Computed values

r2SCAN meta-GGA gives monoclinic Li2AgNpSe4 (space group P2/m) a number of 4d electrons per silver atom in filled states of 9.7, an occupied Ag 4d band centre relative to EF of -3.85 eV, a number of 6d electrons per neptunium atom in filled states of 2.3, a number of 5f electrons per neptunium atom in filled states of 4.0, an occupied Np 5f band centre relative to EF of -1.10 eV and a number of 4p electrons per selenium atom in filled states of 4.7. r²SCAN with spin–orbit coupling gives holes in monoclinic K(HF)(H2PO4) (space group P21/c) (remark: The holes are so heavy that they may hop rather than move in bands, which the calculation assumes) a maximum PF/τ at 300 K of 7.3 ×10¹⁰ W/(m K² s) and a maximum PF/τ at 600 K of 7.4 ×10¹⁰ W/(m K² s). r²SCAN with HSE06 band edges predicts that the Nb self-interstitial (Nb_{i}) in monoclinic AlNbO4 has an ε(+/2+) − Ev of 3.81 eV, an Ec − ε(+/2+) of 1.31 eV, an ε(0/+) − Ev of 4.30 eV, a donor ionization energy (0/+) of 0.82 eV, an acceptor ionization energy (-/0) of 4.72 eV and an Ec − ε(-/0) of 0.39 eV. r²SCAN with HSE06 band edges predicts that a Mg vacancy defect (Vac_{Mg}) in monoclinic Li4Ca2MgSi2N6 (space group C2/m) has a number of unpaired spins in charge state +2 of 2. r2SCAN meta-GGA gives trigonal HfPt3Zn2 (space group P-3m1) an electric field gradient Vzz at Hf of -5.19 ×10²¹ V/m², an abs(CQ) for Hf of 423 MHz and a max. NQR freq. (Hf) of 90.6 MHz. r2SCAN meta-GGA gives CaNbF6 (space group C2/m) a vibrational free energy F_vib at T = 298 K of -3 meV atom⁻¹. r²SCAN with spin–orbit coupling gives Fe3Ni4Rh (space group Pmma) a magnetic anisotropy constant K of 0.38 MJ/m³, an E_MCA of 0.031 meV per magnetic atom, a magnetic anisotropy field HK of 0.60 T, a magnetic hardness parameter κ of 0.44 and a theoretical (BH)_max of 473 kJ/m³. r²SCAN with spin–orbit coupling predicts that holes in Ag2In2SiSe6 (space group Cc) (remark: The undoped crystal's own electrons and holes change the coefficient by 10 μV/K or more up to 10¹⁸ per cm³ at 900 K, and the second set's often at heavier doping and lower temperature too. Those values hang on the gap, and on giving electrons and holes the same relaxation time. r2SCAN usually makes a gap too narrow. HSE06 gives these bands a gap of 1.41 eV) has a maximum PF/τ at 300 K of 7.0 ×10¹⁰ W/(m K² s), a maximum PF/τ at 600 K of 17 ×10¹⁰ W/(m K² s) and a maximum PF/τ at 900 K of 25 ×10¹⁰ W/(m K² s). HSE06 with a spin-orbit shift gives ZrNI/Bi2Te2Se bilayer a calculated energy gap of Bi2Te2Se of 0.506 eV and a calculated energy gap of ZrNI of 1.168 eV. r²SCAN+rVV10 with HSE06 band edges predicts that single-layer Bi2Te3 in contact with NiTe2 (remark: this method failed a lab check: a barrier's change between two contacts, against spectra) has an Ec − EF at the interface of -0.579 eV and an EF − Ev at the interface of 1.017 eV. r2SCAN meta-GGA gives Au-197 Moessbauer spectrometry of tetragonal Ca3Ag2Au (space group P4/mmm) a quadrupole splitting ΔEQ of Au of -0.04 mm/s, an electric field gradient Vzz at Au of -0.37 ×10²¹ V/m² and an Au quadrupolar asymmetry parameter ηQ of 0.00. r2SCAN meta-GGA predicts that the Cu 2p XPS peak of monoclinic wolframite-type CuWO4 (space group P2/c) (reference: copper, in space group 225) (remark: Divalent Cu's line probably comes out about 2 eV too low, so even the shift's sign may be wrong) has a binding energy relative to the valence band maximum of 930.56 eV, a core-level binding energy shift of -2.14 eV and a core-hole screening contribution to the binding energy shift of -1.59 eV. r2SCAN meta-GGA predicts that rhombohedral BaAuGa2 (space group R-3m) has an abs(CQ) for Au of 267 MHz and a max. NQR freq. (Au) of 134 MHz. r²SCAN+rVV10 gives hexagonal Ba10Bi3Sb3 (space group P-62m) a net magnetization of 0.00 μB per atom. r2SCAN meta-GGA predicts that tetragonal Nb5Mo4Au (space group P4/mmm) has an electric field gradient Vzz at Au of -12.9 ×10²¹ V/m², an Au quadrupolar asymmetry parameter ηQ of 0.00, an abs(CQ) for Au of 171 MHz and a max. NQR freq. (Au) of 85.6 MHz. r²SCAN+U predicts that α-quartz-type FePO4 (space group P3121) (at 300 K) has a κL of 2.7 W/mK, a κL (isotopically pure) of 2.7 W/mK, a lattice contribution to the thermal conductivity with 100 nm grains of 2.1 W/mK, a phononic thermal diffusivity of 1.4 mm²/s and a heat-capacity-weighted anharmonic linewidth (% of frequency) of 2.3. r²SCAN+rVV10 gives a P4/mmm CoPt(100)/P63/mmc BN(0001) stack (remark: this method failed a lab check: work of separation) a work of interfacial separation of 0.58 J m-2. r2SCAN meta-GGA predicts that Ir-193 Moessbauer spectrometry of rhombohedral LaIrAl2 (space group R-3m) has a quadrupole splitting ΔEQ of Ir of 0.70 mm/s, an electric field gradient Vzz at Ir of 4.55 ×10²¹ V/m² and an Ir quadrupolar asymmetry parameter ηQ of 0.00. r²SCAN with spin–orbit coupling predicts that tetragonal FeRh3 (space group I4/mmm) has an orbital moment of Fe for a-axis magnetisation of 0.061 μ_B and a mL(Fe) with the spin axis along [0 1 −0.32] of 0.059 μ_B. r2SCAN meta-GGA gives tetragonal ordered Sr2Cd0.5Zn0.5 (space group P4/mmm) a (ρλ)_max (worst transport axis) of 53.2 ×10⁻¹⁶ Ω m². r²SCAN with spin–orbit coupling predicts that hexagonal Y3CuSiS7 (space group P63) has an intrinsic Saa(900 K) of -566 uV/K and an intrinsic c-axis thermopower at 900 K of -1074 uV/K. r²SCAN with HSE06 band edges predicts that Er on Ga2AsSb(001) (remark: this method failed a lab check: a barrier's change between two contacts on one III–V crystal; this method failed a lab check: a barrier's change between two nitrides or other such compounds on Si or Ge; 4f levels left out) has an Ec − EF at the interface of 0.11 eV and an EF − Ev at the interface of 0.30 eV. r2SCAN meta-GGA predicts that Ir-193 Moessbauer spectrometry of hexagonal ReIr3 (space group P63/mmc) has a quadrupole splitting ΔEQ of Ir of 0.34 mm/s, an electric field gradient Vzz at Ir of 2.14 ×10²¹ V/m² and an Ir quadrupolar asymmetry parameter ηQ of 0.35. r2SCAN meta-GGA predicts that Ir-193 Moessbauer spectrometry of tetragonal Ni2Rh3Ir (space group P4/mmm) has a quadrupole splitting ΔEQ of Ir of -0.05 mm/s. r2SCAN meta-GGA predicts that monoclinic V2O5 (space group Cc) (calculated at 300 K) has an a-axis phonon thermal conductivity κph of 3.5 W/mK, a κL along b of 1.8 W/mK and a lattice thermal conductivity κl in the c direction of 3.1 W/mK. Experiment gives V2O5 (Pmmn) a thermal conductivity of 4.4 W/(m K) (298 K). r²SCAN+rVV10 gives Au-197 Moessbauer spectrometry of rhombohedral Sr4AuBi2 (space group R-3m) a quadrupole splitting ΔEQ of Au of 0.01 mm/s. r2SCAN meta-GGA gives Au-197 Moessbauer spectrometry of tetragonal Ba5MgAu2 (space group I4/mcm) a quadrupole splitting ΔEQ of Au of 0.71 mm/s, an electric field gradient Vzz at Au of 6.63 ×10²¹ V/m² and an Au quadrupolar asymmetry parameter ηQ of 0.17. r2SCAN meta-GGA gives monoclinic PdAuSn6 (space group C2/m) an abs(CQ) for Au of 74.8 MHz and a max. NQR freq. (Au) of 37.5 MHz. r2SCAN meta-GGA predicts that the 197Au Mössbauer spectrum of Sc2AuZn (space group P4/mmm) has a quadrupole splitting ΔEQ of Au of 1.37 mm/s, an electric field gradient Vzz at Au of 12.9 ×10²¹ V/m² and an Au quadrupolar asymmetry parameter ηQ of 0.00. r²SCAN with spin–orbit coupling predicts that tetragonal ScVRh4Ga2 (space group P4/mmm) has a magnetic anisotropy constant K of -0.50 MJ/m³ and an E_MCA of -0.35 meV per magnetic atom. r2SCAN meta-GGA predicts that cubic Mg3Pt2Al (space group Fd-3m) has an electric field gradient Vzz at Pt of -11.6 ×10²¹ V/m² and a Pt quadrupolar asymmetry parameter ηQ of 0.00. HSE06 with spin–orbit coupling gives mobile electrons in rhombohedral MgS (space group R3m) an absolute Seebeck coefficient S(T = 900 K) at doping level N = 1e+19 cm⁻³ of -276 uV/K and an absolute Seebeck coefficient S(T = 900 K) at doping level N = 1e+20 cm⁻³ of -114 uV/K.